First-principles data

r2SCAN meta-GGA gives AlN [P63mc] (wurtzite structure, in shear on (10-11) along [-12-10], other stresses relaxed) a shortest Al–N bond length at peak stress among bonds present in the unstrained crystal of 1.85 Å and a length of the longest original Al–N bond at the stress maximum of 1.96 Å.
rev-vdW-DF2 on r2SCAN+rVV10 geometries predicts that single Pd atom on freestanding monolayer 1H-MoS₂ with a V_Mo defect (remark: not checked against measurements; leaving the opening costs more) has a permeation barrier across the sheet, referenced to the lowest-energy site of 0.41 eV.
DD-r2SCAN gives As on Si's site in β-Si3N4 [P63/m] (net spin 1 μB at charge 0 and 0 μB at charge -1, in a metastable form at charge -1) (remark: one charge is never the lowest (negative U); one vibration describes it poorly; from an extrapolated curve; such barriers missed their lab check, and real ones can be far lower) a classical hole-capture energy barrier from the crossing of the configuration-coordinate curves, initial charge -1 of 2.48 eV.
BEEF-vdW on rev-vdW-DF2 geometries predicts that an ordered monolayer of the alkene C14H12 (Si-H* + R-CH=CH2 → Si-CH2CH2R*, R = biphenyl-4-yl) on Si(111) with a full monolayer of atomic H in atop positions (areal density 3.91 nm⁻², 2-molecule supercell) (remark: not checked against measurements) has a grafting energy per molecule from the vapour onto the ungrafted surface (favourable when negative) of -1.73 eV.
r2SCAN on r2SCAN+rVV10 geometries gives the reaction Si-Si + HCl → Si-Cl + H-Si of one molecule with one Si-Si bond in amorphous SiC:H with a hydrogen content of 42 at.% (simulation cell Si₄₀C₄₄H₆₀) (mean of representative bonds, n = 3) (remark: barely checked against measurements; the glass is a bond-switching model; probably about 0.2 eV too low, to judge by coupled cluster on molecules; many such bonds gave no path) a transition-state energy relative to the gas-phase molecule and pristine glass of 1.93 eV and a barrier height from the molecule's lowest-energy configuration adjacent to the bond of 1.50 eV.
HSE06 at r2SCAN's lattice predicts that an O vacancy next to interstitial H (V_O–Hᵢ) in zircon (ZrSiO₄) (charge -1, C1 symmetry, local vibrational mode: the highest of 2) has a harmonic vibrational frequency of 1515 1/cm.
scalar-relativistic r2SCAN gives the isolated neutral P–Ni diatomic system (energetically lowest electronic state obtained) a HOMO energy at 0.2 Å of -3.99 eV, a HOMO energy at 0.25 Å of -3.67 eV, a HOMO energy at 0.3 Å of -3.39 eV, a HOMO energy at 0.35 Å of -2.51 eV, a HOMO energy at 0.4 Å of -5.28 eV and a HOMO energy at 0.45 Å of -6.12 eV.
GGA-PBEsol predicts that rutile-phase TiO₂ (P21/c phase in a (101) film epitaxially constrained to the RhO₂ lattice, referred to ideal rutile axes) (remark: not checked against measurements) has a unit cell parameter a of 4.610 Å, a length of lattice vector b of 4.467 Å, a lattice parameter c of 2.951 Å, a V/f.u. of 30.39 Å3 and a maximum absolute deviation of the lattice angles α, β, γ from 90° of 1.1 °.
rev-vdW-DF2//r2SCAN+rVV10 predicts that the reaction Zn* + 2 HCl(g) + PMe3(g) → Zn vacancy holding 2 H + ZnCl2(PMe3)(g) at a top Zn atom (originally bonded to 3 O) on unmodified (101̄0) surface of B4-type (wurtzite) ZnO (lateral cell area of 1.34 nm²) (remark: not checked against measurements) has an overall reaction energy, normalised to the number of atoms removed of -2.21 eV.
r2SCAN-D4//ωB97X-D3(BJ) predicts that the post-reaction complex of the silylation SnCl₂ + SiH₄ → Sn(SiH₃)Cl + HCl in the gas phase (S = 0) (remark: not checked against measurements) has an enthalpy minus the summed enthalpies of the isolated reactants, all at 298 K of 105.7 kJ/mol.
RPBE predicts that a Si DB (Si_3 back-bonded) near SiO₂/Si₀.₇₅Ge₀.₂₅(001), with Si₀.₇₅Ge₀.₂₅ strained to Si (0.8 Å into the Si0.75Ge0.25 from interface 2, total charge 0, reaction: Si• + HCl → Si-Cl + H) (remark: one path at one site in one model; the released atom ends up bonded, not free; not checked against measurements) has a forward activation energy of 0.25 eV, a reverse activation energy of 0.93 eV and an E_FS − E_IS of -0.68 eV.
r2SCAN meta-GGA gives an O atom (bonded to 3 Ga; 2.58 Å from the defect) at an O vacancy holding two H (charge 0; as two H on metals; the missing O was bonded to 3 Ga; nearest metals Ga at 1.6 Å, Ga at 1.8 Å, Ga at 2.7 Å, Ga at 2.8 Å and Ga at 3.4 Å) in amorphous Ga2O3 (remark: such values missed their lab check; a learned potential made the glass) a ¹⁷O quadrupolar coupling constant C_Q of 6.75 MHz and an electric-field-gradient (EFG) asymmetry η of 0.29.
r2SCAN meta-GGA gives an O atom (bonded to 1 Si at 1.61 Å and 1 W at 1.95 Å with an angle of 135°; 2.2 Å into the amorphous SiO2 from the electrode's outer plane) in a stack of W(110)/a-SiO₂/W(110) MIM structure with 1.8 added oxygen atoms per nm² (remark: one small model of the interface; the stack has a lower, rebuilt form) an oxygen net charge from Bader partitioning of the ground-state density of -1.45 e and an electron gain on the core-hole atom in bands within about 1 eV of the Fermi level of -0.03.
r2SCAN+rVV10 on rescaled PBEsol geometries gives the ledge along [001] on the (110)-oriented surface of molybdenum (Mo) [#229] (one atomic layer in height, derived from (750) without reconstruction, steps separated by terraces of width 13.3 Å) (remark: this method missed its lab check) a step formation energy E_step per unit cell along the step of 728 meV and a formation energy per unit length of step edge of 231.2 meV/Å.
r2SCAN+SOC + Boltzmann transport with a constant relaxation time predicts that L12 MgAg3 [Pm-3m] (r2SCAN structure) (remark: the same calculation in r2SCAN missed its lab check on Hall coefficients for a constant mean free path) has an ordinary Hall effect (OHE) coefficient at 295 K (weak field, negative for electrons) of -0.469 ×10⁻¹⁰ m³/C.
DFT-LDA gives Y-doped polar orthorhombic HfO₂ (Pca2₁) with Y on 6.25% of cation sites and charge-compensating vacancies on 1.56% of O sites (single-domain (001) epitaxial film at -2% in-plane biaxial strain, single Hf₃₀Y₂O₆₃ SQS, 1 ∥ long axis, 3 ∥ polarization defined relative to the fluorite phase) (remark: not checked against measurements) a clamped-film piezoelectric coefficient d33,f along the film normal of -2.21 pm/V.
r2SCAN ΔSCF on HSE06 geometries predicts that an N atom (bonded to 3 Ga at 1.93 to 1.97 Å and 1 Al at 1.98 Å; 3.5 Å from the defect's centre; 0.8 Å into the GaN from the interface at the N face (000-1) of GaN) at interstitial H (charge +1; 2.3 Å into the GaN from the interface at the N face (000-1) of GaN) in a stack of Al₂O₃ layer on the (0001) surface of GaN (remark: atoms' shifts narrowly missed their lab check; one small model of the interface; the glass has partly ordered) has an E_B(N 1s, with defect) − E_B(N 1s, same atom without defect) of 0.41 eV.
PBE0-D3(BJ)//ωB97X-D3(BJ) gives gaseous SiF(NH2) (name: amidofluorosilicon) (remark: not checked against measurements) an ionisation energy (vertical) of 9.65 eV and an adiabatic ionization potential of 9.18 eV.
transition-state theory on RPBE predicts that a single adatom of Cu on Co(0001) with one quarter of its top-layer sites taken by Mo (remark: not checked against measurements; the added element's arrangement is assumed) has a Γ_hop per path in the easiest direction at 25 °C of 1e+08 s⁻¹, a Γ_hop per path in the easiest direction at 100 °C of 7.2e+08 s⁻¹, a Γ_hop per path in the easiest direction at 250 °C of 6.8e+09 s⁻¹ and a Γ_hop per path in the easiest direction at 400 °C of 2.4e+10 s⁻¹.
transition-state theory on optB88-vdW//r2SCAN+rVV10 gives the reaction Hf(NMe2)4 → Hf(NMe2)3* + NMe2* (Hf(NMe2)4 = tetrakis(dimethylamido)hafnium) at a full inhibitor layer of 1,3-dimethylimidazol-2-ylidene (bound by IMe → C5H7N2* + ½ H2; 3.8 per nm²), less one molecule per cell, on Ru (0001), bare (lateral cell area 1.57 nm², under 10 Pa of gas) (remark: not checked against measurements; from a constrained structure, not a true saddle; with estimated vibrations) a log10 of the rate constant from the adsorbed state in s⁻¹ at 250 °C of -41.9.
HSE06 hybrid DFT predicts that a W substitutional on Si (W_Si) in 4H-silicon carbide (4H polytype, charge 0, spin 1, on the quasi-cubic site of Si, about C3v symmetry, nucleus: C with 3 Si at 1.87 to 1.88 Å and 1 W at 2.07 Å, 2.07 Å from the atom with the most spin) has a smallest-magnitude principal component of the carbon-13 HFC tensor of -15.2 MHz, a ¹³C hyperfine tensor eigenvalue with the second-largest absolute value of -15.2 MHz, a largest-magnitude principal value of the ¹³C hyperfine tensor of -16.0 MHz and a core spin-polarisation contribution to the ¹³C Fermi contact term of 0.86 MHz.
scalar-relativistic CCSD(T) gives the isolated neutral Pd–Hg diatomic system (most stable electronic state found within the spin-unrestricted approach) (remark: unlike r2SCAN's) a net unpaired electron count at an internuclear distance of 1 Å of 0.00 and a net unpaired electron count at an internuclear distance of 1.2 Å of 4.
RPBE//rev-vdW-DF2 gives the reaction Ir(MeCp)(chd)* → Ir(cyclo[C(CH2)CHCHCHCH])(chd)* + H* on Ir(111) precovered with 3.7 NH per nm² (1.61 nm² cell, chd: 1,3-cyclohexadiene) (remark: the search may have missed a lower arrangement of the layer; any barrier to entering the layer is left out) an E_TS − E(gas-phase reactant) of 1.67 eV.
GGA-PBEsol predicts that randomly placed C atoms on N sites in TaN [P-6m2] (2.9 per 100 lattice sites, or 6% of the N sites) has a shortest C–C distance of 4.11 Å, a shortest C–N distance of 2.87 Å, a shortest C–Ta distance of 2.21 Å, a shortest N–N distance of 2.85 Å, a shortest N–Ta distance of 2.20 Å and a shortest Ta–Ta distance of 2.86 Å.
r2SCAN+rVV10 predicts that tetragonal (P42/nmc) HfO2 (clamped to the polar phase's (111) plane at +1% biaxial strain, in its own lowest orientation) has a mean Bader charge on Hf atoms of 2.74 e and a mean Bader charge on O atoms of -1.37 e.
r2SCAN meta-GGA predicts that the Σ13 (320)[001] symmetric tilt grain boundary in β-Sn (remark: this method missed its lab check; r2SCAN puts another bulk phase lower; may depend on the cell's size) has a grain boundary energy of 0.298 J/m² and an excess volume normalized by grain boundary area of 0.08 Å.
r2SCAN on r2SCAN+rVV10 geometries gives a surface Al atom (bonded to 4 O; 2.4 Å below the adsorbate-free surface's top heavy atom) beside reacted TiCl4 (split into Cl3Ti (on Al and O) and Cl (on Al)) on bare amorphous Al2O3 (coverage 0.90 per nm²) (remark: one small patch, and a learned potential made the glass; other products may be lower) an atoms-in-molecules (AIM) charge on Al in the ground state of 2.48 e and a QTAIM charge of Al in the presence of the core hole, including the hole's charge of 2.94 e.
r2SCAN meta-GGA gives S on Zr's site at the I2 stacking fault on (0001) in Zr [P63/mmc] (remark: not checked against measurements; the reference site may not be converged; a lower structure may be missing; may be too low, as whole planes slid) a segregation energy at the site closest to the fault plane (negative = bound) of -0.346 eV and a ΔE_seg (most favorable site near the fault, negative = segregation favored) of -0.472 eV.
r2SCAN meta-GGA gives Cu migration by the vacancy mechanism in TiC [Fm-3m] (on C's site, paired with a vacancy of C) a local magnetic moment on Cu in the most stable configuration of 0.0 μB, a defect-induced volume change upon relaxation, lowest-energy state of 10.6 Å3, a minimum Cu-Ti distance in the ground state of 2.36 Å and a minimum Cu-C distance in the ground state of 3.04 Å.
rev-vdW-DF2//PBE0-D3(BJ) gives the gas-phase reaction WOCl → WCl + O (remark: not checked against measurements) a ΔH_298K of reaction of 783.4 kJ/mol.
r2SCAN+rVV10 predicts that a free-standing (100) film of 4 cation layers cut from α-PbO2-type (Pbcn) SnO2 (indexed on a 4.7 × 5.7 × 5.2 Å cell, bare) (remark: not checked against measurements) has a d_1,2 (cation layers numbered from the surface, mean of both surfaces) of 2.342 Å and a d_2,3 (cation layers numbered from the surface, mean of both surfaces) of 2.349 Å.
HSE06-D3(BJ)//r2SCAN+rVV10 with a ωB97M-V cluster correction predicts that the reaction Si2H6(g) → SiH3* + SiH3* (dissociative adsorption) at the two atoms of one dimer (bare Ge and bare Ge) on otherwise H-covered Si0.5Ge0.5(001)-2×1, strained to the lattice of Si (−2.0%) (2.36 nm² cell) (remark: not checked against measurements; one random arrangement of the alloy) has an E_ads before reaction (negative = bound) of -0.58 eV and a reaction energy relative to the separated reactants of -2.32 eV.